Computed values

| Crystal | System | Theory | Minimum adsorbate–surface Ni–Al distance [Å] | Shortest adsorbate-surface Ni-Ni bond length [Å] | Minimum adsorbate–surface C–Ni distance [Å] | Longest Ni–C bond in the adsorbed species [Å] | Longest C–O bond in the adsorbed species [Å] |
|---|---|---|---|---|---|---|---|
| Ni(CO)2 on the Al/Ni-terminated (110) surface of NiAl at an initial Al(CH3) coverage of 5.3 nm⁻² | cell cross-section 0.94 nm^2 | rev-vdW-DF2 | 2.46 | 2.51 | 1.86 | 1.97 | 1.18 |